DFT results

* TaGa3 (space group I4/mmm): PBE net spin moment 0.00 μB per atom
* Na5BaBi2 (space group I41/amd): r²SCAN net spin moment 0.00 μB per atom